PtAuSn6Ge2 (P1) by PBE (remark: doubtful: it includes the strain energy of another functional's geometry) → energy of mixing from PtAuSn8 and PtAuGe8 in the C222 structure 7.954 meV/atom